Computed values

When CsRbHfBr6 in I-4 is calculated with hybrid DFT (HSE06) (remark: doubtful: it includes the strain energy of another functional's geometry), the formation energy referenced to the I4/m phases of Rb2HfBr6 and Cs2HfBr6 is 1.854 meV per atom.